Simulation summary

- β-Si3N4(0001) with 6.0 Si-H and 6.0 NH per nm², recoil ejection of N from the surface, kick along the outward normal to the N atom, which has 3 N-Si bonds to the surface and lies 1.01 Å below the highest atom, 1.50 nm² cell at 0 K: DFT (r2SCAN) (remark: on a coarse k-mesh that may miss the band edges) calculated pre-recoil slab bandgap 4.60 eV
- Nb4N3 in I4/mmm, Cl migration by the interstitial mechanism, on the way Cl takes a site of N and pushes that atom out, in the slowest direction, within the (001) plane: r2SCAN+rVV10 + harmonic transition-state theory on rescaled r2SCAN geometries and vibrations (remark: not checked against measurements; the small cell strains the saddle, raising its energy; a lower path may have been missed; most of the impurity would be trapped at vacancies, so a measured diffusivity would be lower) log₁₀ D (D in m²/s) at 100 °C -62.4, log₁₀ D (D in m²/s) at 400 °C -37.2, log₁₀ D (D in m²/s) at 800 °C -25.5, Arrhenius activation energy E_a of diffusion at 400 °C 4.19 eV, log10 of the diffusion pre-exponential factor D_0 (m²/s) at 400 °C -5.8
- amorphous phase of In-Ga-Zn-O with 1:2:1 cation stoichiometry, O atom (bonded to 1 Ga and 2 Zn; 3.42 Å from the defect) at interstitial H (charge -1; as a hydroxyl; nearest metals Zn at 2.5 Å, Zn at 2.5 Å, Ga at 2.6 Å, Ga at 2.6 Å and Ga at 2.9 Å): DFT (r2SCAN) (remark: such values missed their lab check; a learned potential made the glass; metals trap two of the electrons, and in HSE06 such forms are almost never as stable as charge +1; includes a lasting rearrangement of the glass) NQCC C_Q for ¹⁷O 4.70 MHz, electric field gradient asymmetry parameter 0.88
- GaN (gallium(III) nitride), B_Ga-Ga_i associate, charge 0, spin 1/2, about Cs symmetry, nucleus: Ga with 3 N at 1.94 to 1.95 Å and 1 B at 2.00 Å, 2.99 Å from the atom with the most spin: hybrid DFT (HSE06) (remark: the isotropic part lacks core polarization) Fermi contact term for ⁶⁹Ga 705 MHz, Ga-69 dipolar hyperfine constant A_dip (A∥ = A_iso + 2A_dip) 46.1 MHz
- gaseous PMe2(NiPr2), name: (diisopropylamino)dimethylphosphine: ωB97M-V//ωB97X-D3(BJ) (remark: not checked against measurements) first vertical ionization energy 7.77 eV, IE_ad 7.05 eV
- otherwise clean Ge(001)-2×1, reaction In(CH3)2* → InCH3* + CH3* (decomposition of an adsorbed fragment; the group's CH3 moves to a surface Ge atom that is three or more bonds from its site, and its In atom bonds to a surface Ge atom that is two bonds from its site) at the two atoms of one dimer (Ge-In(CH3)2 and Ge-CH3), 2.56 nm² cell: r2SCAN+rVV10 (remark: not checked against measurements; the reference surface relaxed to a lower form) energy change of the reaction -0.79 eV, ΔE_r (product at best site found) -1.12 eV
- In-Ga-O in the amorphous phase (In:Ga at. ratio 1:5), O atom (bonded to 1 In and 2 Ga; 2.71 Å from the defect) at interstitial H (charge -1; as a hydroxyl; nearest metals Ga at 2.6 Å, Ga at 2.6 Å, Ga at 2.8 Å, Ga at 2.8 Å and In at 3.0 Å): HSE06 on r2SCAN geometries (remark: such values missed their lab check; a learned potential made the glass; the structure isn't a minimum in HSE06; metals trap two of the electrons, and in HSE06 such forms are almost never as stable as charge +1; includes a lasting rearrangement of the glass) NQCC C_Q for ¹⁷O -4.76 MHz
- the transition state of the gas-phase protolysis SiHFI2 + HF → SiF2I2 + H2, singlet path: ωB97X-D3(BJ) r_Si–H (breaking bond) 1.67 angstrom, MBO of the breaking Si–H bond 0.53, r_H–F (breaking bond) 1.19 angstrom, MBO of the breaking H–F bond 0.37, length of the forming Si–F bond 1.92 angstrom, Mayer's bond order for the nascent silicon-fluorine bond 0.59
- hexagonal WC (tungsten carbide) in P-6m2, no. 187, point defect P_i, P pushes one C aside and takes its lattice position, P2 atmosphere at 1 bar, barring compound formation: DFT (r2SCAN) (remark: not checked against measurements; the small cell strains the interstitial, raising its energy) log10 of the equilibrium concentration of dissolved P in atoms per host atom at 100 °C -73.6, log10 of the equilibrium concentration of dissolved P in atoms per host atom at 400 °C -42.9, log10 of the equilibrium concentration of dissolved P in atoms per host atom at 800 °C -28.6
- Y/Mo co-doped tetragonal ZrO2 (P42/nmc) with 6.25% Y and 3.12% Mo on the cation sites, relaxed lattice parameters and positions (zero stress), one Zr29Y2MoO64 SQS, no configurational averaging: DFT (PBEsol) (remark: the same calculation in r2SCAN+rVV10 missed its lab check) energy difference from the polar Pca2_1 phase, E − E(Pca2_1) 1.2 meV per formula unit
- Ag interstitial in hydrogenated amorphous silicon carbonitride (a-SiCN:H, 39 at.% H), total charge 0, sample mean over the set of cells: r2SCAN+rVV10 on r2SCAN geometries (remark: not checked against measurements; the glass is a bond-switching model) migration barrier over 10 Å from the lowest-energy site 0.69 eV
- hexagonal Os (osmium) in P6_3/mmc, no. 194, self-supporting film (orientation (0001), thickness 0.65 nm), 3-atomic-layer slab, ordered N adsorption on the top side at a coverage of 7.7 × 10¹⁴ atoms/cm², conduction along [1-100] at 300 K: RPBE on rescaled r2SCAN geometries (remark: not checked against measurements) ballistic conductance per unit width at E − E_F = -0.2 eV 9.28 G₀/nm, ballistic conductance per unit width at E − E_F = -0.1 eV 10.4 G₀/nm, ballistic conductance per unit width at E − E_F = +0.1 eV 10.4 G₀/nm, ballistic conductance per unit width at E − E_F = +0.2 eV 9.68 G₀/nm
- acac loss from adsorbed SiCl2OC(CH3)(CHC(CH3)(O)), giving acac* + SiCl2*, on Co/Si-terminated CoSi2(110), acac: acetylacetonate: RPBE//rev-vdW-DF2 (remark: not checked against measurements) reaction energy with each species adsorbed separately 0.01 eV
- Mo(110) (clean), band of the in-plane vibration of H bonded to three Mo (the highest in wavenumber of 3 such; one mode per cell) at the reacting site after the step SiH3* → SiH2* + H* (earlier: SiH4 dissociates at its bond to H), in-plane cell area of 1.1 nm²: r2SCAN+rVV10 (remark: not checked against measurements; the product may have lower forms) IR intensity per cell with the field normal to the surface 0.1 km/mol
- gaseous NiCpF, name: (cyclopentadienyl)fluoronickel: binary-encounter-Bethe (BEB) theory on G0W0 levels//ωB97X-D3(BJ) (remark: not checked against measurements) total cross section for ionization by electron impact at 10 eV 0.104 Å², total cross section for ionization by electron impact at 12 eV 0.587 Å², total cross section for ionization by electron impact at 15 eV 1.79 Å², total cross section for ionization by electron impact at 20 eV 4.63 Å², total cross section for ionization by electron impact at 30 eV 9.22 Å², total cross section for ionization by electron impact at 50 eV 13.6 Å²
- H interstitial in a TiN(001)/monoclinic HfO2(010)/TiN(001) stack containing 3.7 additional O per nm², defect in the m-HfO2 layer, 5.6 Å away from the electrode's terminating plane at interface 1, at a density of 9.4 × 10¹³ cm⁻²: hybrid DFT (HSE06) (remark: one site in one model) charge state q(E_F = E_F,electrode) 1 e, number of electrons transferred from the defect to the electrode (Bader) 0.60, nearest-neighbour distance of the H atom (H–O) 1.020 angstrom, q_B(H), the net Bader charge 0.63 e
- pristine amorphous Al2O3, etch step *AlCl + HCl(g) → *AlCl-Cl + H (on 1 Cl) (HCl splitting its H-Cl bond; once the site has reacted with 1 HCl), r(Al–O) 1.71, 1.79 and 1.82 Å, r(Al–Cl) 2.11 Å in the initial state, 1.11 nm² cell: RPBE//r2SCAN+rVV10 (remark: not checked against measurements; one patch of a glass that a learned potential made) adsorption energy ΔE_ads of the unreacted species (more negative = more strongly bound) -0.14 eV
- 4H-SiC in P63mc, interstitial C next to interstitial O, 4H polytype, charge -2, on the C site with 4 Si at 1.88 to 1.90 Å: DFT (r2SCAN) Bader charge of one C atom 2.4 Å from the defect center -2.67 e, Bader charge on a single Si atom at 2.5 Å from the defect centre, the lower of 2 distinct values there 2.70 e, q_Bader(Si) for one atom 2.5 Å from the defect center (higher of 2 distinct values at this distance) 2.76 e, Bader charge of one C atom 2.6 Å from the defect center -2.68 e, Bader charge of one C atom 2.8 Å from the defect center -2.73 e, Bader charge of one C atom 3.1 Å from the defect center -2.70 e
- Be-doped polar orthorhombic ZrO2 (Pca2₁) with Be on 3.12% of cation sites and charge-compensating vacancies on 1.56% of O sites, (001) film, 0% biaxial strain, Zr31BeO63 SQS cell, homogeneous polarization switching via the tetragonal phase: DFT (PBEsol) (remark: not checked against measurements) energy barrier to polarisation reversal, ΔE_b 20.9 meV per formula unit, E_reversed − E_initial (dopants fixed in place) 3.5 meV per formula unit, P_s = ΔP/2 along the c axis 49.2 μC/cm²
- reaction Ir(EtCp)(chd)* + O* → Ir(chd)* + cyclo[C(CH2CH3)(O)CHCHCHCH]* on Ir(211), chd: 1,3-cyclohexadiene: RPBE//rev-vdW-DF2 (remark: an adsorbate's ring lies on the surface, and has nearly left its metal; a much lower path may exist; only an estimate, as no saddle converged) E_a relative to separately adsorbed reactants 3.57 eV
- alpha-quartz germania in P3_121, no. 152, P_Ge-Y_Ge associate, charge 0, C1 symmetry, local vibrational mode: the 3rd highest of 9, mainly a stretch of O-P: HSE06 at r2SCAN's lattice (remark: its lab check passed, but had no case like this; may lie within the host's longitudinal optical band) wave number within the harmonic approximation 1065 cm-1
- cubic Ga3AlP4 in P-43m, no. 215, point defect Ru_i, chemically ordered alloy, growth conditions giving the lowest formation energy, Δμ(Ru) = -0.7 eV with respect to elemental Ru: r2SCAN with HSE06 band edges (remark: a lower state may be missing; not checked against measurements) E_f(q = +2, E_F = E_VBM) 1.87 eV, E_f(q = +1, E_F = E_VBM) 2.50 eV, E_f(q = 0, E_F = E_VBM) 3.55 eV, E_f(q = -1, E_F = E_VBM) 5.46 eV, E_f(q = -2, E_F = E_VBM) 7.39 eV, E_form (E_F at midgap) 3.55 eV
- monoclinic hafnia, S_O-Ti_Hf associate, charge -2, spin 1, on the O site with 3 Hf at a mean 2.08 Å, about C1 symmetry, nucleus: S with 1 Ti at 2.33 Å and 3 Hf at 2.36 to 3.07 Å, part of the defect, 2.33 Å from the atom with the most spin: hybrid DFT (HSE06) ³³S nuclear quadrupole coupling constant -7.74 MHz, asymmetry parameter η 0.15, N↑ − N↓ in the atom's Voronoi cell 0.027 electrons, s-orbital spin population in the atom's PAW sphere -0.003 electrons, integrated p spin density inside the atomic PAW sphere -0.013 electrons, d-projected spin magnetization within the atom's PAW sphere 0.011 electrons
- cubic In3AlAs4 in P-43m, no. 215, point defect Ir_In, chemically ordered alloy: r2SCAN+rVV10 with HSE06 band edges (remark: spin-orbit coupling matters here, and is left out; less sure for a partly filled d or f shell; a charge may not be stable) (2+/+) charge transition level above the VBM 0.23 eV, (2+/+) charge transition level below the CBM 0.80 eV, (0/-) charge transition level above the VBM 1.00 eV, (0/-) charge transition level below the CBM 0.04 eV
- Si(100)-(2×1):H with one H on each dimer atom, etch step F2(g) → F (on a further Si) + F (on its neighbour Si), with the surface's Si-Si and Si-Si parted, and Si-Si formed (the first reaction of F2 near the Si-Si back bond of (*Si)2(*SiH)SiH), surface area of 1.18 nm² per cell: r2SCAN+rVV10 ZPE correction to the reaction energy (separated reactants → product) 0.04 eV
- c-boron nitride, O_N-Si_B associate, charge +1, spin 1/2, about Cs symmetry, nucleus: N with 3 B at 1.56 to 1.57 Å and 1 Si at 1.69 Å, 3.09 Å from the atom with the most spin, mean of 2 alike: r2SCAN on HSE06 geometries (remark: this charge is never the stable one) ¹⁴N nuclear quadrupole coupling constant -0.67 MHz, N↑ − N↓ in the atom's Voronoi cell 0.022 electrons
- bare β-Ga2O3 (010) surface, surface Ga atom (bonded to 3 O, and to Cl of the adsorbate; 0.1 Å below the adsorbate-free surface's top heavy atom; Ga-O 1.76 to 1.87 Å, Ga-adsorbate Cl 2.41 Å; one of 2 alike) beside reacted SiHCl3 (split into Cl2HSi (on Ga and O) and Cl (on Ga)), 0.73 nm⁻² coverage: PBEsol ΔSCF on r2SCAN+rVV10 geometries (remark: its lab check passed, but had no case like this; the surface is metastable, as it has a lower form; its calibration, in a metal, may not carry over; other products may be lower) Ga 2p3/2 binding energy (referenced to the vacuum level of the adsorbate-free surface, calibrated to one measured line) 1123.09 eV
- hydroxylated (101) face of α-cristobalite SiO2 with 4.9 OH nm⁻² present as single silanols, band of the O-H stretch of OH bonded to Zr (the highest in wavenumber of 3 such; one mode per cell) at the reacting site before the step Zr-O-H* + HfCl4 → Zr-O-HfCl3* + HCl (earlier: ZrCl4 binds at O-H and loses Cl as HCl, then H2O replaces the grafted group's Cl with OH, releasing HCl (three times)), in-plane cell area of 1.6 nm²: rev-vdW-DF2 (remark: not checked against measurements) IR intensity per cell with the field normal to the surface 120 km/mol
- SH-treated Ga dangling bond (N3 back-bonded) near the SiO2/GaN interface on the polar faces, 0.7 Å into the GaN from its (0001) gallium-face interface with SiO2 (interface 1): DFT (r2SCAN) (remark: one site in one model; the site was built around H, so may be tight; a lower structure may be missing; the passivant also bonds to other atoms; its depth differs with its charge; not checked against measurements) E_b (positive if bound) relative to an isolated SH radical at fixed charge 0 3.15 eV, E_b (>0 bound, free SH radical reference) at midgap E_F of GaN 2.02 eV, binding energy of SH (positive for bound) referenced to the free SH radical, E_F at the conduction-band minimum of GaN 3.15 eV
- free-standing (001) slab of antipolar orthorhombic (Pbca) HfO2 with 6 cation layers, orientation indexed to a 10.0 × 5.2 × 5.0 Å cell, clean slab, 1 substitutional Ti at Hf sites in each 52 Å² lateral cell, dopants one cation layer below the surface: r2SCAN on r2SCAN+rVV10 geometries (remark: the same calculation in r2SCAN+rVV10 missed its lab check) E_segr relative to Ti in the middle of the slab (negative means segregation is preferred) -0.032 eV per Ti
- Si dangling bond (backed by one Ge, one O and one Si) near the interface of HfO2/SiO2 on Si0.5Ge0.5(001) strained to Si, 0.4 Å into the Si0.5Ge0.5 from interface 4, the lower (001) face of Si0.5Ge0.5 against SiO2, total charge 0, reaction: Si-H + H2O → Si-OH + H2: hybrid DFT (HSE06) (remark: one path at one site in one model; the molecule starts bonded to another atom; not checked against measurements) initial-state energy E_IS referenced to the isolated neutral passivated dangling bond and H2O(g) -1.16 eV
- adsorbed WCl5 on an isolated S-deficient MoS2 monolayer, one out of every 16 upper-face S atoms being absent, non-dissociative adsorption, θ = 0.72 nm⁻²: HSE06-D3//r2SCAN+rVV10 (remark: not checked against measurements; at best metastable, as a reacted form is lower in r2SCAN+rVV10) electronic adsorption energy ΔE_ads, exothermic negative -1.05 eV